DFT results

We ran r2SCAN+U on rhombohedral Ba7Mn(BO3)6 (space group R-3) and found that its elastic stiffness C15 is 0.1 GPa. When ZnMnIn2O6 (space group R3) is calculated with r2SCAN+U, the E_f is -1.84 eV per atom. When L21 Co2VGa is calculated with r²SCAN, the 4p orbital population per Ga atom (occupied states) is 2.8 and the normalized first moment of the occupied Ga 4p projected density of states about EF is -3.86 eV. We ran r2SCAN+rVV10 on NaPb2NpTe4 (space group P2/m) and found that its effective hole mass 11° away from the [10−1] direction is 0.23 m0, its effective hole mass 10° away from the [101] direction is 2.5 m0 and its m*h,b is 2.7 m0.